Computed values

Within r2SCAN meta-GGA, La6PdAl2 (P-62m) is found to have a Drude plasma frequency of 2.05 eV, a r.m.s. Fermi speed of 2.09 ×10⁵ m/s, a ρλ of 27.0 ×10⁻¹⁶ Ω m², a lowest plasma frequency ωp of 1.40 eV, a maximum plasma frequency of 2.94 eV and a resistivity scaling figure of merit ρλ for the best axis of 14.2 ×10⁻¹⁶ Ω m².
yttrium cobalt germanide (Y₂CoGe₂) (C2/m) was studied in r2SCAN meta-GGA, where its Drude plasma frequency equals 2.17 eV, its r.m.s. Fermi speed equals 2.50 ×10⁵ m/s, its ρλ equals 32.4 ×10⁻¹⁶ Ω m², its lowest plasma frequency ωp equals 1.58 eV, its maximum plasma frequency equals 2.51 eV and its resistivity scaling figure of merit ρλ for the best axis equals 25.6 ×10⁻¹⁶ Ω m².
Ta₃Te₂Se₄ (P-6m2) was studied in r2SCAN+rVV10, where its Drude plasma frequency equals 1.86 eV, its r.m.s. Fermi speed equals 2.64 ×10⁵ m/s, its ρλ equals 40.8 ×10⁻¹⁶ Ω m², its lowest plasma frequency ωp equals 0.74 eV, its maximum plasma frequency equals 2.21 eV and its resistivity scaling figure of merit ρλ for the best axis equals 28.8 ×10⁻¹⁶ Ω m².
Within r2SCAN meta-GGA, barium platinum gold germanide (Ba₂PtAu₃Ge₄) (P-4m2) is found to have a Drude plasma frequency of 4.59 eV, a r.m.s. Fermi speed of 6.01 ×10⁵ m/s, a ρλ of 15.2 ×10⁻¹⁶ Ω m², a lowest plasma frequency ωp of 2.82 eV, a maximum plasma frequency of 5.26 eV and a resistivity scaling figure of merit ρλ for the best axis of 11.5 ×10⁻¹⁶ Ω m².
lanthanum iridium antimonide (LaIrSb) (Pnma) was studied in r2SCAN meta-GGA, where its Drude plasma frequency equals 3.01 eV, its r.m.s. Fermi speed equals 3.84 ×10⁵ m/s, its ρλ equals 21.9 ×10⁻¹⁶ Ω m², its lowest plasma frequency ωp equals 2.18 eV, its maximum plasma frequency equals 4.02 eV and its resistivity scaling figure of merit ρλ for the best axis equals 11.9 ×10⁻¹⁶ Ω m².
the Hf-Nb-Sn compound Hf₄NbSn₃ (I4/mcm) was studied in r2SCAN meta-GGA, where its Drude plasma frequency equals 2.50 eV, its r.m.s. Fermi speed equals 2.72 ×10⁵ m/s, its ρλ equals 23.5 ×10⁻¹⁶ Ω m², its lowest plasma frequency ωp equals 1.92 eV, its maximum plasma frequency equals 3.38 eV and its resistivity scaling figure of merit ρλ for the best axis equals 14.2 ×10⁻¹⁶ Ω m².
Within r2SCAN meta-GGA, the Mg-Au-Ga compound Mg₂Au₂Ga₃ (C2/m) is found to have a Drude plasma frequency of 6.41 eV, a r.m.s. Fermi speed of 10.4 ×10⁵ m/s, a ρλ of 13.1 ×10⁻¹⁶ Ω m², a lowest plasma frequency ωp of 5.70 eV, a maximum plasma frequency of 6.77 eV and a resistivity scaling figure of merit ρλ for the best axis of 12.1 ×10⁻¹⁶ Ω m².
Within r2SCAN meta-GGA, the Ti-Ni-Pt compound TiNi₄Pt₇ (P-1) is found to have a Drude plasma frequency of 3.45 eV, a r.m.s. Fermi speed of 2.71 ×10⁵ m/s, a ρλ of 12.9 ×10⁻¹⁶ Ω m², a lowest plasma frequency ωp of 3.17 eV, a maximum plasma frequency of 3.87 eV and a resistivity scaling figure of merit ρλ for the best axis of 10.8 ×10⁻¹⁶ Ω m².
Within r2SCAN meta-GGA, barium scandium tin oxide (Ba₃ScSn₂O₉) (P-3m1) is found to have a Drude plasma frequency of 1.33 eV, a r.m.s. Fermi speed of 1.56 ×10⁵ m/s, a ρλ of 47.3 ×10⁻¹⁶ Ω m², a lowest plasma frequency ωp of 1.27 eV, a maximum plasma frequency of 1.36 eV and a resistivity scaling figure of merit ρλ for the best axis of 45.6 ×10⁻¹⁶ Ω m².
the Zr-Ta-Cr compound ZrTaCr (Imma) was studied in r2SCAN meta-GGA, where its Drude plasma frequency equals 3.30 eV, its r.m.s. Fermi speed equals 2.69 ×10⁵ m/s, its ρλ equals 13.2 ×10⁻¹⁶ Ω m², its lowest plasma frequency ωp equals 3.14 eV, its maximum plasma frequency equals 3.52 eV and its resistivity scaling figure of merit ρλ for the best axis equals 12.3 ×10⁻¹⁶ Ω m².
Within r2SCAN+rVV10, La₄PTe₂Se (P2/m) is found to have a Drude plasma frequency of 2.87 eV, a r.m.s. Fermi speed of 4.73 ×10⁵ m/s, a ρλ of 29.8 ×10⁻¹⁶ Ω m², a lowest plasma frequency ωp of 2.33 eV, a maximum plasma frequency of 3.21 eV and a resistivity scaling figure of merit ρλ for the best axis of 24.2 ×10⁻¹⁶ Ω m².
Within r2SCAN meta-GGA, the Sr-La-Cu compound SrLaCu₁₀ (Pmmm) is found to have a Drude plasma frequency of 4.54 eV, a r.m.s. Fermi speed of 5.18 ×10⁵ m/s, a ρλ of 13.8 ×10⁻¹⁶ Ω m², a lowest plasma frequency ωp of 3.59 eV, a maximum plasma frequency of 5.92 eV and a resistivity scaling figure of merit ρλ for the best axis of 9.15 ×10⁻¹⁶ Ω m².
Within r2SCAN meta-GGA, the Sr-Ni-Al compound SrNi₂Al₅ (Immm) is found to have a Drude plasma frequency of 4.63 eV, a r.m.s. Fermi speed of 6.65 ×10⁵ m/s, a ρλ of 16.6 ×10⁻¹⁶ Ω m², a lowest plasma frequency ωp of 4.07 eV, a maximum plasma frequency of 5.41 eV and a resistivity scaling figure of merit ρλ for the best axis of 12.9 ×10⁻¹⁶ Ω m².
Within r2SCAN meta-GGA, the Ba-Pd-Au compound Ba₄PdAu₃ (Pmm2) is found to have a Drude plasma frequency of 3.47 eV, a r.m.s. Fermi speed of 4.59 ×10⁵ m/s, a ρλ of 20.3 ×10⁻¹⁶ Ω m², a lowest plasma frequency ωp of 2.52 eV, a maximum plasma frequency of 4.04 eV and a resistivity scaling figure of merit ρλ for the best axis of 15.5 ×10⁻¹⁶ Ω m².
the Mn-Ir-Ga compound MnIrGa (Pnma) was studied in r2SCAN meta-GGA, where its Drude plasma frequency equals 2.32 eV, its r.m.s. Fermi speed equals 2.94 ×10⁵ m/s, its ρλ equals 28.9 ×10⁻¹⁶ Ω m², its lowest plasma frequency ωp equals 1.70 eV, its maximum plasma frequency equals 3.20 eV and its resistivity scaling figure of merit ρλ for the best axis equals 16.4 ×10⁻¹⁶ Ω m².
vanadium iron boride (VFeB) (Pmma) was studied in r2SCAN meta-GGA, where its Drude plasma frequency equals 2.21 eV, its r.m.s. Fermi speed equals 1.74 ×10⁵ m/s, its ρλ equals 20.0 ×10⁻¹⁶ Ω m², its lowest plasma frequency ωp equals 1.33 eV, its maximum plasma frequency equals 3.10 eV and its resistivity scaling figure of merit ρλ for the best axis equals 10.9 ×10⁻¹⁶ Ω m².
Ca3Cu4Ge4 (Immm) was studied in r2SCAN meta-GGA, where its Drude plasma frequency equals 4.44 eV, its r.m.s. Fermi speed equals 6.19 ×10⁵ m/s, its ρλ equals 16.0 ×10⁻¹⁶ Ω m², its lowest plasma frequency ωp equals 3.85 eV, its maximum plasma frequency equals 4.90 eV and its resistivity scaling figure of merit ρλ for the best axis equals 13.4 ×10⁻¹⁶ Ω m².
Within r2SCAN meta-GGA, Ca4Au9Al13 (P-6m2) is found to have a Drude plasma frequency of 3.91 eV, a r.m.s. Fermi speed of 5.80 ×10⁵ m/s, a ρλ of 20.0 ×10⁻¹⁶ Ω m², a lowest plasma frequency ωp of 2.77 eV, a maximum plasma frequency of 5.52 eV and a resistivity scaling figure of merit ρλ for the best axis of 10.3 ×10⁻¹⁶ Ω m².
Within r2SCAN meta-GGA, the Ag-Ga-Al compound Ag₅GaAl₂ (Pbam) is found to have a Drude plasma frequency of 6.95 eV, a r.m.s. Fermi speed of 10.7 ×10⁵ m/s, a ρλ of 11.6 ×10⁻¹⁶ Ω m², a lowest plasma frequency ωp of 6.44 eV, a maximum plasma frequency of 7.39 eV and a resistivity scaling figure of merit ρλ for the best axis of 10.5 ×10⁻¹⁶ Ω m².
Within r2SCAN+U, Fe₃W(PO₄)₆ (R3) is found to have a Drude plasma frequency of 0.63 eV, a r.m.s. Fermi speed of 1.11 ×10⁵ m/s, a ρλ of 152 ×10⁻¹⁶ Ω m², a lowest plasma frequency ωp of 0.29 eV, a maximum plasma frequency of 1.00 eV and a resistivity scaling figure of merit ρλ for the best axis of 61.6 ×10⁻¹⁶ Ω m².
Within r2SCAN meta-GGA, the Mn-Fe-Al compound MnFe₃Al (P2₁/c) is found to have a Drude plasma frequency of 4.37 eV, a r.m.s. Fermi speed of 4.07 ×10⁵ m/s, a ρλ of 14.1 ×10⁻¹⁶ Ω m², a lowest plasma frequency ωp of 4.05 eV, a maximum plasma frequency of 4.58 eV and a resistivity scaling figure of merit ρλ for the best axis of 13.5 ×10⁻¹⁶ Ω m².
Within r2SCAN+U, strontium cobalt oxide (Sr₂CoO₄) (Pmmn) is found to have a Drude plasma frequency of 1.77 eV, a r.m.s. Fermi speed of 5.79 ×10⁵ m/s, a ρλ of 90.3 ×10⁻¹⁶ Ω m², a lowest plasma frequency ωp of 0.18 eV, a maximum plasma frequency of 3.05 eV and a resistivity scaling figure of merit ρλ for the best axis of 30.6 ×10⁻¹⁶ Ω m².
Within r2SCAN meta-GGA, platinum arsenide (Pt₅As) (C2/m) is found to have a Drude plasma frequency of 3.36 eV, a r.m.s. Fermi speed of 3.22 ×10⁵ m/s, a ρλ of 15.1 ×10⁻¹⁶ Ω m², a lowest plasma frequency ωp of 3.10 eV, a maximum plasma frequency of 3.60 eV and a resistivity scaling figure of merit ρλ for the best axis of 13.8 ×10⁻¹⁶ Ω m².
Within r2SCAN meta-GGA, the Ti-Ta-Rh compound Ti₅TaRh₄ (P4/mmm) is found to have a Drude plasma frequency of 4.46 eV, a r.m.s. Fermi speed of 3.56 ×10⁵ m/s, a ρλ of 9.22 ×10⁻¹⁶ Ω m², a lowest plasma frequency ωp of 1.95 eV, a maximum plasma frequency of 5.28 eV and a resistivity scaling figure of merit ρλ for the best axis of 6.63 ×10⁻¹⁶ Ω m².